Formula & Case & Theory & Remark & Result \\
\hline
amorphous In$_2$O$_3$ & O atom (bonded to 4 In at 2.13 to 2.35 Å), quenched sample no. 5, free of defects & LAK on r2SCAN geometries & such values missed their lab check; a learned potential made the glass & quadrupole coupling C_Q of ¹⁷O -1.24 MHz \\
a-In–Ga–Zn–O with cation ratio In:Ga:Zn = 1:3:6 & O atom (bonded to 1 In and 3 Zn; 2.76 Å from the defect) at interstitial H (charge +1; as a hydroxyl; nearest metals Zn at 2.4 Å, Zn at 2.4 Å, Zn at 2.5 Å, In at 2.8 Å and Ga at 2.8 Å) & HSE06 on r2SCAN geometries & such values missed their lab check; a learned potential made the glass; includes a lasting rearrangement of the glass & quadrupole coupling C_Q of ¹⁷O -2.28 MHz \\
In-Zn-O in the amorphous phase (In:Zn at. ratio 1:3) & O atom (bonded to 2 In and 2 Zn; 2.19 Å from the defect) at an O vacancy (charge +2; the missing O was bonded to 1 In and 2 Zn; nearest metals Zn at 2.2 Å, In at 2.2 Å, Zn at 2.2 Å, Zn at 2.5 Å and Zn at 2.8 Å) & r2SCAN & such values missed their lab check; a learned potential made the glass & quadrupole coupling C_Q of ¹⁷O 2.18 MHz; field-gradient asymmetry η 0.70 \\
amorphous In-Ga-Zn oxide (In:Ga:Zn = 1:1:2) & O atom (bonded to 1 In, 1 Ga and 2 Zn; 3.01 Å from the defect) at an O vacancy with one H 4.8 Å away (charge -1; as H on metal; the missing O was bonded to 1 In and 2 Zn; the metals nearest to the vacant site are In at 1.4 Å, Zn at 2.0 Å, Zn at 2.5 Å, Zn at 3.1 Å and Zn at 3.3 Å) & HSE06 on r2SCAN geometries & such values missed their lab check; a learned potential made the glass; metals trap two of the electrons, and in HSE06 such forms are almost never as stable as charge +1 & quadrupole coupling C_Q of ¹⁷O -2.76 MHz \\
amorphous In-Ga-Zn oxide (In:Ga:Zn = 3:2:1) & O atom (neighbours Ga at 1.88 Å (which has 4 O), Zn at 1.97 Å (4 O), In at 2.05 Å (5 O); 2.72 Å from the defect) at an O vacancy (charge 0; the missing O was bonded to 1 In and 2 Ga; nearest metals Ga at 1.5 Å, In at 1.9 Å, Ga at 2.2 Å, Ga at 3.4 Å and Ga at 3.5 Å) & HSE06 on r2SCAN geometries & such values missed their lab check; a learned potential made the glass & quadrupole coupling C_Q of ¹⁷O -4.44 MHz; field-gradient asymmetry η 0.87 \\
a-In–Ga–Zn–O with cation ratio In:Ga:Zn = 2:1:3 & O atom (bonded to 3 In and 1 Zn at 2.01 to 2.26 Å), quenched sample no. 3, free of defects & LAK on r2SCAN geometries & such values missed their lab check; a learned potential made the glass & quadrupole coupling C_Q of ¹⁷O 2.08 MHz \\
Ga-Zn-O in the amorphous phase (Ga:Zn at. ratio 1:1) & O atom (bonded to 2 Ga and 1 Zn at 1.83 to 1.99 Å), quenched sample no. 5, free of defects & r2SCAN with semicore states & such values missed their lab check; a learned potential made the glass & quadrupole coupling C_Q of ¹⁷O 4.68 MHz \\
In-Zn-O in the amorphous phase (In:Zn at. ratio 2:1) & O atom (bonded to 3 In and 1 Zn; 3.07 Å from the defect) at an O vacancy holding one H (charge +1; as H on metal; the missing O was bonded to 1 In and 2 Zn; nearest metals Zn at 1.9 Å, In at 1.9 Å, Zn at 2.4 Å, In at 3.4 Å and In at 3.5 Å) & LAK on r2SCAN geometries & such values missed their lab check; a learned potential made the glass & quadrupole coupling C_Q of ¹⁷O 3.05 MHz \\
amorphous In-Ga-Zn oxide (In:Ga:Zn = 1:4:1) & O atom (bonded to 1 In, 1 Ga and 1 Zn at 1.82 to 2.12 Å), defect-free, quenched sample 8 & r2SCAN with semicore states & such values missed their lab check; a learned potential made the glass & quadrupole coupling C_Q of ¹⁷O 5.23 MHz \\
amorphous In-Ga-Zn oxide (In:Ga:Zn = 5:1:6) & O atom (bonded to 1 In, 1 Ga and 2 Zn; 2.57 Å from the defect) at an O vacancy with one H 2.7 Å away (charge -1; as H on metal; the missing O was bonded to 2 In and 2 Zn; the metals nearest to the vacant site are In at 1.7 Å, Zn at 1.9 Å, In at 2.0 Å, Zn at 2.7 Å and Ga at 3.6 Å) & HSE06 on r2SCAN geometries & such values missed their lab check; a learned potential made the glass; it may ionize in a larger cell; metals trap two of the electrons, and in HSE06 such forms are almost never as stable as charge +1 & quadrupole coupling C_Q of ¹⁷O -3.99 MHz \\
a-In–Ga–Zn–O with cation ratio In:Ga:Zn = 1:2:1 & O atom (bonded to 1 In, 2 Ga and 1 Zn; 3.53 Å from the defect) at an O vacancy (charge +2; the missing O was bonded to 2 Ga and 1 Zn; nearest metals Ga at 1.9 Å, Zn at 2.3 Å, Ga at 2.6 Å, Zn at 3.2 Å and Zn at 3.2 Å) & r2SCAN & such values missed their lab check; a learned potential made the glass & quadrupole coupling C_Q of ¹⁷O 3.66 MHz; field-gradient asymmetry η 0.30 \\
a-In–Ga–Zn–O with cation ratio In:Ga:Zn = 1:3:2 & O atom (bonded to 1 In, 1 Ga and 1 Zn; 2.84 Å from the defect) at an O vacancy holding one H (charge -1; as H on metal; the missing O was bonded to 2 In, 1 Ga and 1 Zn; nearest metals Ga at 2.1 Å, In at 2.2 Å, Zn at 2.2 Å, In at 2.4 Å and Zn at 3.2 Å) & r2SCAN & such values missed their lab check; a learned potential made the glass; it may ionize in a larger cell; metals trap two of the electrons, and in HSE06 such forms are almost never as stable as charge +1 & quadrupole coupling C_Q of ¹⁷O 3.35 MHz; field-gradient asymmetry η 0.74 \\
a-In–Ga–Zn–O with cation ratio In:Ga:Zn = 3:1:2 & O atom (bonded to 2 In and 1 Zn; 3.06 Å from the defect) at an O vacancy (charge +2; the missing O was bonded to 2 In and 1 Zn; nearest metals Zn at 2.2 Å, In at 2.6 Å, In at 2.6 Å, Zn at 2.9 Å and In at 3.1 Å) & LAK on r2SCAN geometries & such values missed their lab check; a learned potential made the glass & quadrupole coupling C_Q of ¹⁷O 4.94 MHz \\
a-In–Ga–Zn–O with cation ratio In:Ga:Zn = 5:1:3 & O atom (bonded to 2 In and 2 Zn; 3.63 Å from the defect) at an O vacancy holding one H (charge -1; as H on metal; the missing O was bonded to 1 In, 1 Ga and 1 Zn; nearest metals Zn at 1.5 Å, In at 2.1 Å, Ga at 2.5 Å, Zn at 3.3 Å and Zn at 3.4 Å) & LAK on r2SCAN geometries & such values missed their lab check; a learned potential made the glass; it may ionize in a larger cell; metals trap two of the electrons, and in HSE06 such forms are almost never as stable as charge +1 & quadrupole coupling C_Q of ¹⁷O 3.66 MHz \\
amorphous In-Ga-Zn oxide (In:Ga:Zn = 4:2:3) & O atom (bonded to 3 In and 1 Zn; 3.63 Å from the defect) at an O vacancy with one H 3.4 Å away (charge -1; as H on metal; the missing O was bonded to 1 In, 1 Ga and 2 Zn; the metals nearest to the vacant site are In at 1.4 Å, In at 2.1 Å, In at 2.1 Å, Zn at 3.0 Å and Ga at 3.4 Å) & HSE06 on r2SCAN geometries & such values missed their lab check; a learned potential made the glass; metals trap two of the electrons, and in HSE06 such forms are almost never as stable as charge +1 & quadrupole coupling C_Q of ¹⁷O -2.57 MHz \\
amorphous Ga-Zn oxide (Ga:Zn = 5:1) & O atom (bonded to 2 Ga and 2 Zn at 1.96 to 2.07 Å), defect-free, quenched sample 4 & LAK on r2SCAN geometries & such values missed their lab check; a learned potential made the glass; the sign means little, as η is near 1 & quadrupole coupling C_Q of ¹⁷O -1.79 MHz \\